Computed values

1. 5-layer stack of BN in Ab Bc Ab Ca Ac stacking, sites lettered from the bottom, anions in capitals: r2SCAN+rVV10 (remark: not checked against measurements) ΔV (electrostatic potential averaged over atomic sites, layer 2 − layer 1, counted from the bottom) 139.0 mV, Δne transferred upwards from layer 1 to layer 2 -3.29 ×10¹² cm⁻², ΔV (electrostatic potential averaged over atomic sites, layer 3 − layer 2, counted from the bottom) -118.3 mV, Δne transferred upwards from layer 2 to layer 3 3.22 ×10¹² cm⁻², ΔV (electrostatic potential averaged over atomic sites, layer 4 − layer 3, counted from the bottom) -123.2 mV, Δne transferred upwards from layer 3 to layer 4 3.23 ×10¹² cm⁻²
2. few-layer WSe2 (N = 4, stacking order AbA BcB CbC BaB), sites lettered from the bottom, anions in capitals: HSE06 on r2SCAN+rVV10 geometries (remark: not checked against measurements) ΔV (electrostatic potential averaged over atomic sites, layer 2 − layer 1, counted from the bottom) -36.7 mV, ΔV (electrostatic potential averaged over atomic sites, layer 3 − layer 2, counted from the bottom) -1.0 mV, ΔV (electrostatic potential averaged over atomic sites, layer 4 − layer 3, counted from the bottom) -51.5 mV